Simulation summary

Compound; Symmetry; Theory; Result
Zr3Ni3Sb4; I-43d; PBE; "density 8.16 g/cm³; energy above competing phases -68 meV/atom; cohesive energy 5.02 eV/atom"
LaPt3B; P4mm; PBE; volume 17 Å³/atom
La2PdH3O2; C2/m; r2SCAN; energy of formation -1.9 eV/atom
NbIrGa; F-43m; r2SCAN; energy of formation -0.5 eV/atom